At the r²SCAN level, an O atom (neighbours Ga at 1.84 Å (which has 4 O), In at 2.17 Å (6 O), In at 2.21 Å (4 O); 2.61 Å from the defect) at an O vacancy (charge +1; the missing O was bonded to 3 In and 1 Ga; nearest metals In at 2.0 Å, In at 2.1 Å, In at 2.4 Å, Ga at 2.4 Å and Ga at 2.9 Å) in amorphous InGaZnO4 (remark: not checked against measurements; a learned potential made the glass; this form is never the stable one in HSE06) shows a contact hyperfine parameter for O-17 of -54.8 MHz, an oxygen-17 principal hyperfine parameter A of smallest magnitude of -45.0 MHz, a ¹⁷O hyperfine principal value (intermediate in magnitude) of -45.2 MHz and a largest-magnitude principal component of the oxygen-17 hyperfine interaction of -74.2 MHz.